crystal; symmetry; system; functional; remark; result
Si-I; -; complex formed by an Au substitutional and an interstitial Cr atom, net charge +1, S = 1 spin state, roughly trigonal (C_3v); DD-PBE0 on HSE06 geometries; may be spin-contaminated; "net spin on all the Au atoms -0.26 electrons; net spin on all the Cr atoms 3.25 electrons; net spin on all the Si atoms -0.99 electrons"
3C-SiC; F-43m; Au on Si's site, 3C polytype, charge +2, spin 1/2, about C3v symmetry; r2SCAN on HSE06 geometries; -; "net spin on all the Au atoms 0.18 electrons; net spin on all the C atoms 0.75 electrons; net spin on all the Si atoms 0.07 electrons"
c-In2O3; -; Au atom occupying an In lattice site, charge +1, spin 1/2, on the In site with 6 O at a mean 2.18 Å, about Ci symmetry; DD-PBE0 on HSE06 geometries; this charge is never the stable one; "net spin on all the Au atoms 0.38 electrons; net spin on all the In atoms 0.00 electrons; net spin on all the O atoms 0.62 electrons"
wurtzite GaN; No. 186; interstitial Au atom, charge state +2, total spin 1/2, point group approx. Cs; HSE06 hybrid DFT; -; "net spin on all the Au atoms 0.10 electrons; net spin on all the Ga atoms -0.01 electrons; net spin on all the N atoms 0.91 electrons"